SevenNet-0 (machine-learned potential) run on TiOsCoGa (F-43m) finished: ΔH_f = -0.48 eV atom⁻¹
SCAN run on FeNiSi2 (No. 123) (remark: doubtful: it includes the strain energy of another functional's geometry) finished: ΔH_f = -0.36 eV atom⁻¹
WC run on AuAsO4 (No. 82) (remark: doubtful: it includes the strain energy of another functional's geometry) finished: ΔH_f = -0.60 eV atom⁻¹
r2SCAN+D3(BJ) run on Sr2SbSnP (P21/m) (remark: doubtful: it includes the strain energy of another functional's geometry) finished: ΔH_f = -0.94 eV atom⁻¹
SOGGA run on Ta2V3Mn (No. 166) finished: ΔH_f = -0.25 eV atom⁻¹
PET-MAD-S 1.6 (machine-learned potential) run on KAuCl2 (P63/mmc) finished: ΔH_f = -1.27 eV atom⁻¹
DFT-LDA run on ordered Sr2Ir2Al0.5Ga0.5Si (No. 107) finished: ΔH_f = -0.65 eV atom⁻¹
PET-OMat-S (machine-learned potential) run on V4CN3 (No. 35) finished: ΔH_f = -1.01 eV atom⁻¹
RPA@r2SCAN run on ScAuPb (F-43m) finished: ΔH_f = -0.57 eV atom⁻¹
r2SCAN+D3(BJ)-ATM run on LuAt3 (Cmcm) (remark: doubtful: it includes the strain energy of another functional's geometry) finished: ΔH_f = -1.50 eV atom⁻¹
r2SCAN+SOC run on NbMoAs2 (No. 44) finished: ΔH_f = -0.53 eV atom⁻¹
HSE06 hybrid DFT run on Sr2ZnCuO4 (No. 38) finished: ΔH_f = -1.87 eV atom⁻¹
r2SCAN meta-GGA run on HfNbSiN (No. 160) finished: ΔH_f = -0.85 eV atom⁻¹
BEEF-vdW run on Sc3GaSe4Te2 (C2) finished: ΔH_f = -1.15 eV atom⁻¹
TM run on HfRuCuSi2 (No. 119) finished: ΔH_f = -0.63 eV atom⁻¹
MS2 run on Li2PtH4 (I4/mmm) finished: ΔH_f = -0.40 eV atom⁻¹
BLYP run on CrGeSTe (No. 166) (remark: doubtful: it includes the strain energy of another functional's geometry) finished: ΔH_f = -0.05 eV atom⁻¹
PET-MAD-S 1.6 (machine-learned potential) run on LaRu2SiAs (No. 107) finished: ΔH_f = -0.94 eV atom⁻¹
SCAN run on ordered Sr2Ge0.5Sn0.5 (No. 166) (remark: doubtful: it includes the strain energy of another functional's geometry) finished: ΔH_f = -0.63 eV atom⁻¹
r2SCAN-L run on Mo2Ta2C3 (C2/m) (remark: doubtful: it includes the strain energy of another functional's geometry) finished: ΔH_f = -0.41 eV atom⁻¹
r2SCAN meta-GGA run on CsNaPdH2 (No. 160) finished: ΔH_f = -0.19 eV atom⁻¹
r2SCAN meta-GGA run on Zn5S4Te (Imm2) finished: ΔH_f = -0.87 eV atom⁻¹
PET-MAD-S 1.6 (machine-learned potential) run on ordered Ga0.5In0.5F2 (No. 15) finished: ΔH_f = -2.58 eV atom⁻¹
DFT (PBEsol) run on LaCoSi3 (No. 107) finished: ΔH_f = -0.77 eV atom⁻¹
RPA@r2SCAN run on WRu (No. 51) (remark: doubtful: it includes the strain energy of another functional's geometry) finished: ΔH_f = 0.09 eV atom⁻¹
SevenNet-l3i5 (machine-learned potential) run on TiNiSb (No. 129) finished: ΔH_f = -0.50 eV atom⁻¹
rVV10 run on ordered Zr0.5Ti0.5Se1.5S1.5 (No. 6) finished: ΔH_f = -1.07 eV atom⁻¹
HSE06 hybrid DFT run on V7Ru (No. 229) (remark: doubtful: it includes the strain energy of another functional's geometry) finished: ΔH_f = -0.22 eV atom⁻¹
r2SCAN meta-GGA run on Cs5AuI4 (I4/mmm) finished: ΔH_f = -1.57 eV atom⁻¹
AM05 run on Ca5Ga (P4/mmm) finished: ΔH_f = -0.14 eV atom⁻¹
SCAN+rVV10 run on ordered Ba0.5Ca0.5Zn0.5Mg0.5 (No. 216) (remark: doubtful: it includes the strain energy of another functional's geometry) finished: ΔH_f = -0.07 eV atom⁻¹
r2SCAN meta-GGA run on IrRhZnGa (F-43m) finished: ΔH_f = -0.54 eV atom⁻¹